{"formula": "InGaZnO4 (indium gallium zinc oxide)", "sg": "#10", "case": "substitutional Sn impurity at the Ga site paired with a F interstitial defect, Ga and Zn ordered in rows, charge +1, spin 1/2, about Cs symmetry, nucleus: Sn with 5 O at 2.01 to 2.11 Å and 1 F at 2.07 Å, part of the defect, 4.28 Å from the atom with the most spin", "xc": "HSE06", "remark": "the isotropic part lacks core polarization", "¹¹⁹Sn isotropic hyperfine parameter [MHz]": 21.6, "anisotropic ¹¹⁹Sn hyperfine coupling constant b (A∥ = a + 2b) [MHz]": -0.84}
{"formula": "SiF2I on Co/Si-terminated CoSi(100)", "xc": "rev-vdW-DF2", "d_min(Si–Co), adsorbate Si to surface Co [Å]": 2.19, "d_min(I–Co), adsorbate I to surface Co [Å]": 2.63, "d_F–Si of the adsorbed species [Å]": 1.61, "d_Si–I of the adsorbed species [Å]": 2.81}
{"formula": "Al3Sc (scandium trialuminide)", "sg": "#221", "case": "freestanding 0.72 nm (110) film, ordered array of 4.2 nitrogen adatoms per nm² on the upper face of 5 atomic layers ending in aluminum on both sides", "xc": "r2SCAN", "remark": "this method missed its lab check on elements' work functions", "(Φ_top + Φ_bottom)/2 [eV]": 4.25}
{"formula": "Cu_4 cluster adsorbed on Rh(111)", "case": "lowest total energy among the structures sampled, no cluster-surface reaction", "xc": "PBEsol", "remark": "the same calculation in r2SCAN+rVV10 missed its lab check", "binding energy per atom relative to isolated adatoms (positive = bound) [eV]": 0.33, "dissociation energy for loss of one atom as an isolated adatom [eV]": 0.48, "formation energy per atom with respect to bulk metal [eV]": 0.32, "per-atom atomization energy of the supported cluster, to free atoms and the bare surface [eV]": 3.75, "fragmentation energy into adsorbed clusters of 2 and 2 atoms [eV]": 0.78}
{"formula": "gaseous RuBr2(CO)4⁺", "case": "cation of: dibromotetracarbonylruthenium", "xc": "ωB97M-V//ωB97X-D3(BJ)", "GS spin multiplicity": 2}
{"formula": "[Sn(C6H4O2)(OH)2]²⁻ in aqueous solution", "case": "distorted seesaw, singlet, ligand bound by 2 phenolic O; ligand, in any protonation state: catecholate", "xc": "ωB97M-V/SMD//B3LYP-D4 with no outer waters", "IAO-derived charge on the tin atom [e]": 0.93, "intrinsic atomic orbital charge on the catecholate ligand [e]": -1.52, "IAO charge per coordinated OH group (avg.) [e]": -0.70, "IAO charge on the most positive H [e]": 0.358}
{"formula": "polar o-phase (Pca21) ZrO2 (111) film with 5 layers of metal ions and vacuum on both sides", "case": "polar c axis, 1×2 supercell, 3 F⁻ adsorbed on the positive surface and as many O replaced by F on the negative surface per 92 Å² cell", "xc": "r2SCAN+rVV10", "remark": "not checked against measurements", "mean bond length of fluorine with 2 cation neighbours on the positively polarised face [Å]": 2.17, "average q_Bader of F bound to 2 cations (P+ face) [e]": -0.78, "mean bond length of oxygen with 2 cation neighbours on the positively polarised face [Å]": 2.04, "average q_Bader of O bound to 2 cations (P+ face) [e]": -1.28, "mean bond length of oxygen with 3 cation neighbours on the positively polarised face [Å]": 2.19, "average q_Bader of O bound to 3 cations (P+ face) [e]": -1.33}
{"formula": "amorphous SiO2 surface with an OH density of 4.1 nm⁻²", "case": "NH3 adsorbed on a full inhibitor layer of (dimethylamino)trimethylsilane (bound by SiMe3(NMe2) + H* → SiC3H9* + C2H7N; 2.8 per nm²), lateral cell area: 1.45 nm²", "xc": "transition-state theory on ωB97M-V//r2SCAN+rVV10", "remark": "r2SCAN+rVV10 missed its lab check on layers' densities and losses; one patch of a glass that a learned potential made; the slab has a lower form", "Arrhenius activation energy of molecular desorption at 250 °C [eV]": 0.25, "lg(k_des/s⁻¹), molecular desorption, T = 150 °C": 12.0, "lg(k_des/s⁻¹), molecular desorption, T = 250 °C": 12.5, "lg(k_des/s⁻¹), molecular desorption, T = 350 °C": 12.9, "lg(k_des/s⁻¹), molecular desorption, T = 450 °C": 13.2}